With a learned potential (on structures that it relaxed and DFT didn't), we obtain for tetragonal SrY5ZnS5 (P4/nmm) (ion: S, by: vacancy, directions: 3) an activation energy for sulfur migration in all three dimensions by the vacancy mechanism, from a machine-learned interatomic potential of 3.16 eV.